First-principles data

[PET-OMAD-S (machine-learned potential)] Li2AlPt3Pd6 (C2/m): bulk elastic modulus = 176 GPa
[GGA-PBEsol] Ga2Zn2LaCa2(11-20) surface (R-3m), 11.1-Å-thick slab (remark: doubtful: the cells may differ in a second way, such as a distortion that only some of them made, so their differences needn't come from the stated change): γ_surf = 1.05 J/m²
[r2SCAN+rVV10] Sr3As2 (C2/m), point defect Sn_As, 1-in-14 replacement: total magnetization of the cell = 1 μ_B, maximum site-projected spin moment = 0.337 μ_B
[GGA-PBEsol] Cu2CoBr4 (I-42m), (101) surface, 4.9 Å film: γ_surf = 0.13 J/m²